First-principles data

Formula & Space group & Case & Functional & Remark & Result \\
\hline
Ti₂TaNbCo₁₂ & P4/mmm & neutral Co monovacancy (next to 8 Co, 2 Ta and 2 Ti), pure-element reservoirs, 32-atom supercell & r²SCAN & doubtful: the cells may be in different spin or electronic states, so their differences needn't come from the stated change & formation energy 0.27 eV \\
Hf2NbGe & P4/mmm & (110) surface, 7.4 Å film & vdW-DF3-opt2 & doubtful: it includes the strain energy of another functional's geometry & surface energy 1.92 J/m² \\
CaLaCuSe₂Te & Cmcm & neutral Ca monovacancy, pure-element reservoirs, 36-atom supercell & r²SCAN & - & formation energy 5.07 eV \\
MgCdZn2Se4 & Pmm2 & Be substituting for Mg, 1 in 4 & GGA-PBEsol & - & substitution energy 1.02 eV \\
Hf₃Mn₂Pd(110) & P4/mmm & thickness t = 6.7 Å & r2SCAN+rVV10 & - & magnetic moment 0.64 μB per atom \\
Zn2In3 & P4/mbm & (100) surface, 10.8 Å film & HSE & - & work function 4.10 eV \\
RhAgTe4 & P2/m & (100) surface, 20.5 Å film & MVS & doubtful & work function 5.36 eV \\
Mg₃ZnO₄ & P-43m & Cu on the Zn site, 1-in-4 replacement & GGA-PBEsol & - & theoretical widest gap near the Fermi level 1.654 eV; theoretical gap between filled and empty levels 0.000 eV \\
Ru₂Ge₃ & P-4c2 & Mo on the Ge site (5-fold site), with 4.17% molybdenum & TPSS & - & net spin moment of the cell 2 μB; largest spin moment on one atom 1.052 μB \\
MgAg3Zn3 & P63/m & (10-10) surface, 13.0 Å film & DFT-LDA & doubtful: it includes the strain energy of another functional's geometry & surface energy 1.55 J/m² \\
HgZnS₂ & Pmn2₁ & - & DFT-LDA & doubtful: it includes the strain energy of another functional's geometry & formation energy -0.54 eV per atom \\
TiNH & P4/nmm & - & DFT-LDA & - & volume 9.1 Å³ per atom \\
YTi₂Co₂(100) & I4/mmm & thickness t = 4.1 Å & HISS & - & theoretical band gap 0.00 eV \\
Y13PbAs7Sb7 & R3 & - & r²SCAN & - & density of states within about 0.4 eV of the Fermi level 0.204 states/eV per atom \\
MgTiIrPt(100) & I-4m2 & thickness t = 6.2 Å & r2SCAN+SOC & - & work function 4.44 eV \\
YAlCO(11-20) & R-3m & thickness t = 8.6 Å & r²SCAN & - & ionization energy 3.31 eV \\
NiNb₂S₄Se₂ & C2/m & isolated sheet, N = 2 layers & r2SCAN+D3(BJ) & - & density of states within about 0.2 eV of the Fermi level 0.178 states/eV per atom \\
Pd₄GeSe₈ & R-3m & - & r²SCAN & - & lattice constant a 7.465 Å; lattice constant c 17.91 Å \\
Ag₂Cu₇ & Immm & - & GGA-PBEsol & - & volume 12.6 Å³ per atom \\
lithium niobite & P6₃/mmc & Au on the Li site, 1-in-8 replacement & HSE & - & substitution energy 7.12 eV \\
SrScPt₂Zn(100) & I-4m2 & thickness t = 4.2 Å & r²SCAN & - & surface energy 1.12 J/m² \\
americium oxychloride(101) & P4/nmm & thickness t = 13.6 Å & GGA-PBEsol & doubtful & density of states within about 0.2 eV of the Fermi level 1.433 states/eV per atom; spin polarisation near the Fermi level 100 % \\
Ca₃PbGe₂O₈ & C2 & - & PBEsol0 & - & volume 14.1 Å³ per atom \\
InAlSb₂ & R3m & Pb on the Al site, 1-in-7 replacement & GGA-PBEsol & - & substitution energy 0.92 eV \\